Calculated properties

## tetragonal YIrSi3(100) surface [I4mm], 6.2 Å thick
MS-PBEl results
density of states within about 0.2 eV of the Fermi energy: 0.362 states/eV per atom

## tetragonal TaNb2W3(110) surface [P4/mmm], 9.1 Å thick
HISS+SOC results
density of states within about 0.2 eV of the Fermi energy: 0.608 states/eV per atom